DFT results

[sX-LDA] LaPt (Fm-3m), (110) surface, 8.4 Å film: work function = 3.47 eV
[PBEsol] orthorhombic AlAu5Pd6 (Immm), (001) facet, 12.4 Å slab: work function = 5.31 eV
[optB88-vdW] monoclinic SnAg4Pd (C2/m), (010) facet, 4.3 Å slab: work function = 4.45 eV
[mBEEF] orthorhombic Rh5W (Amm2), (010) facet, 8.2 Å slab: work function = 4.44 eV
[PBEsol] monoclinic Ni2PdGe2 (Pm), (010) facet, 5.5 Å slab: work function = 4.81 eV
[HSE06] monoclinic FeNbS5 (P21/m), 2D sheet, 1L (remark: doubtful: the cells may be in different spin or electronic states, so their differences needn't come from the stated change): work function = 5.15 eV
[HSE06] YZn2Ge2 (Cmcm), (001) surface, 6.0 Å film: work function = 4.25 eV
[r2SCAN-L] cubic BiAuCa, (110) facet, 19.4 Å slab: work function = 3.41 eV